Simulation summary

| formula | space group | case | functional | result |
|---|---|---|---|---|
| CuO | P42/mmc | -1.2% uniaxial strain along [001] | PET-MAD-S 1.6 (machine-learned potential) | total energy per atom referenced to zero strain 1.291 meV atom⁻¹; uniaxial normal stress (compression negative) -3.236 GPa |
| B5N3PAs | Imm2 | +0.75% shear strain between [001] and [100] | r²SCAN+SOC | total energy per atom referenced to zero strain 0.362 meV atom⁻¹; shearing stress 1.861 GPa |
| Cd5Sn3Se8 | #166 | +3% biaxial strain in the (0001) plane | PET-OMat-S (machine-learned potential) | total energy per atom referenced to zero strain 11.20 meV atom⁻¹; average in-plane stress (tensile positive) 2.313 GPa |
| CsBe4P3 | #123 | +2% uniaxial strain along [100], other dimensions held | DFT-PBEsol | total energy per atom referenced to zero strain 2.993 meV atom⁻¹; uniaxial normal stress (compression negative) 2.887 GPa |